Calculated properties

[r2SCAN+rVV10] V5O4(PO4)2 (space group P-1): maximum atomic magnetic moment μ_max = 1.70 Bohr magnetons, spontaneous magnetization = 0.00 T, FM stabilisation energy against the most favourable competing order = -95 meV per magnetic atom
[HSE06] RbVO2 (space group I-42d): redshift of the HSE06 gap Eg upon FM alignment of the moments = 0.52 eV, HSE06 band gap in the ferromagnetic state = 1.80 eV